DFT results

r²SCAN+rVV10 predicts that the P21/c monoclinic phase of Hf0.5Zr0.5O2 with Si dopants occupying 6.25% of cation sites (epitaxially strained to the (111) plane of the polar phase at -1% biaxial strain, in its own lowest-energy orientation, single Hf15Zr15Si2O64 SQS) (remark: the monoclinic phase is strongly distorted) has an average QTAIM atomic charge of Si of 3.30 e, an average QTAIM atomic charge of Hf of 2.73 e, an average QTAIM atomic charge of Zr of 2.69 e and an average QTAIM atomic charge of O of -1.37 e.

r²SCAN+rVV10 predicts that ZrO2 in the antipolar Pbca structure with a cation-site Si doping level of 9.38% (relaxed lattice parameters and positions (zero stress), one Zr29Si3O64 SQS, no configurational averaging) has an average QTAIM atomic charge of Si of 3.28 e, an average QTAIM atomic charge of Zr of 2.69 e and an average QTAIM atomic charge of O of -1.37 e.

r²SCAN+rVV10 gives Si-substituted Pca2₁ HfO2, 6.25% of cation sites ((001) thin film under 0% biaxial strain, one quasirandom Hf30Si2O64 supercell) an average QTAIM atomic charge of Si of 3.30 e, an average QTAIM atomic charge of Hf of 2.73 e and an average QTAIM atomic charge of O of -1.38 e.

r²SCAN+rVV10 gives Si:HfO2 in the non-polar Pbcn phase, 6.25% Si on cation sites (relaxed lattice parameters and positions (zero stress), one Hf30Si2O64 SQS, no configurational averaging) an average QTAIM atomic charge of Si of 3.31 e, an average QTAIM atomic charge of Hf of 2.74 e and an average QTAIM atomic charge of O of -1.39 e.